Calculations on ordered PdTeI0.5Br1.5 (Pm) with rev-vdW-DF2 yield a lowest optical phonon at the zone centre (negative if imaginary) of 21.88 cm⁻¹.
With PET-OMAD-S (machine-learned potential), we obtain for Pb3Se4 (C2/m) a lowest optical phonon at the zone centre (negative if imaginary) of 39.16 cm⁻¹.
With PET-MAD-S 1.6 (machine-learned potential), we obtain for Ti2Cr (Cmcm) (+1.2% uniaxial strain along [010]) a lowest optical phonon at the zone centre (negative if imaginary) of 126.9 cm⁻¹.
Calculations on GaAl6P6As (R3m) with DFT-HSE06 yield a lowest optical phonon at the zone centre (negative if imaginary) of 49.66 cm⁻¹.
Calculations on ordered In0.25Al0.75P0.5As0.5 (P3m1) with DFT-PBEsol yield a lowest optical phonon at the zone centre (negative if imaginary) of 48.84 cm⁻¹, a mean lattice thermal conductivity at 300 K of 27.72 W/(m K), a lattice thermal conductivity across the c axis at 300 K of 32.80 W/(m K), a lattice thermal conductivity along the c axis at 300 K of 17.58 W/(m K) and a mean lattice thermal conductivity at 300 K with a single isotope of each element of 27.77 W/(m K).
With rVV10, we obtain for Hf3SSe2Te3 (P3m1) a lowest optical phonon at the zone centre (negative if imaginary) of 17.68 cm⁻¹.
Calculations on 2H-WSe2 (+6.75% shear strain between [1-100] and [11-20]) with SevenNet-l3i5+D3(BJ) (machine-learned potential) yield a lowest optical phonon at the zone centre (negative if imaginary) of 15.24 cm⁻¹.
Calculations on K2PtBr4 (P4/mmm) with DFT-PBEsol yield a lowest optical phonon at the zone centre (negative if imaginary) of 48.45 cm⁻¹.
With PET-OMAD-S+D3(BJ) (machine-learned potential), we obtain for SrB2Te4 (Cccm) a lowest optical phonon at the zone centre (negative if imaginary) of 36.16 cm⁻¹, a mean lattice thermal conductivity at 300 K of 2.605 W/(m K) and a mean lattice thermal conductivity at 300 K with a single isotope of each element of 2.726 W/(m K).
Calculations on thortveitite-type Sc2Ge2O7 (-3% biaxial strain in the (100) plane) with DFT-r2SCAN yield a lowest optical phonon at the zone centre (negative if imaginary) of -29.10 cm⁻¹, a mean electronic relative permittivity of 3.607 and a long-wavelength refractive index (mean over directions) of 1.899. As measured, unstrained Sc2Ge2O7 (C2/m) has a refractive index of 1.847.
With MACE-MPA-0 (machine-learned potential), we obtain for Ba2Sr2AsSbCl2 (P2/m) a lowest optical phonon at the zone centre (negative if imaginary) of -36.52 cm⁻¹.
Calculations on TaPd2 (Cmcm) (-0.8% biaxial strain in the (001) plane) with DFT-r2SCAN yield a lowest optical phonon at the zone centre (negative if imaginary) of 125.1 cm⁻¹.
Calculations on TiV2Ga3 (Cmmm) (+2.4% uniaxial strain along [010]) with DFT-HSE06 yield a lowest optical phonon at the zone centre (negative if imaginary) of 174.2 cm⁻¹.
Calculations on Cd3Zn4Se7 (R3m) (+2% biaxial strain in the (0001) plane) with MACE-MPA-0+D3(BJ) (machine-learned potential) yield a lowest optical phonon at the zone centre (negative if imaginary) of 19.05 cm⁻¹.
With DFT-PBEsol, we obtain for MoCu2 (R-3m) a lowest optical phonon at the zone centre (negative if imaginary) of 105.1 cm⁻¹.
With GFN1-xTB (tight binding), we obtain for Ga3BP4 (Pmm2) a lowest optical phonon at the zone centre (negative if imaginary) of 81.34 cm⁻¹.